Ti3Pt2NiSi3 [P3m1] by PBEsol → mean electron mass 1.84 electron masses
ZnPbHg6S8 [Pm] by PBEsol (remark: doubtful: the gap is so narrow that the bands may be inverted) → mean electron mass 0.21 electron masses
RbLiCuAs [P2₁/m] by GLLB-SC → mean electron mass 0.43 electron masses
CsMg₃CdP₃ [Pmm2] by r2SCAN+D3(BJ) → mean electron mass 0.36 electron masses
BaIn₂O₄ [I4/mmm] by LDA → mean electron mass 0.27 electron masses
SrAl2S4 [I422] by r2SCAN → mean electron mass 0.59 electron masses
C10H10F6ClN2P [C2/m] by LDA (remark: doubtful) → mean electron mass 3.92 electron masses
Cs₃ReO₄ [Imm2] by TASK (remark: doubtful) → mean electron mass 2.47 electron masses
ordered In₀.₆Al₀.₄P₀.₄As₀.₆ [Imm2] by PBEsol → mean electron mass 0.06 electron masses
ordered Sn₀.₅Ge₁.₅O₃ [R3] by rev-vdW-DF2 (remark: doubtful) → mean electron mass 1.30 electron masses
As₂SeTe₂ [R3̄m] by rVV10 (remark: doubtful: the gap is so narrow that the bands may be inverted) → mean electron mass 0.07 electron masses
Cs₂TiF₂I₄ [C2/m] by LDA (remark: doubtful) → mean electron mass 1.18 electron masses
C₁₆H₄Cl₄N₄ [P1̄], (010) in-plane biaxial strain of -0.5% by r2SCAN+D3(BJ)-ATM (remark: doubtful) → mean electron mass 4.19 electron masses
Ba₃SnO₅ [P4̄3m], constrained to the Ba₃GeO₅ lattice by LDA → mean electron mass 0.41 electron masses
C₄H₆N₄O₃S₂ [P1̄], under 4 GPa by rVV10 → mean electron mass 2.36 electron masses
CH4N2Se [P4/nmm], at 2 GPa by SOGGA11 → mean electron mass 1.03 electron masses